Calculated properties

We ran HSE06 at r2SCAN's lattice on Mg on Al's site next to interstitial H in alpha-Al2O3 (space group R-3c) (charge 0, C1 symmetry) and found that its bond length H-O (at the defect) is 0.993 Å and its distance H···O (to the nearest acceptor that the defect's H faces) is 1.718 Å.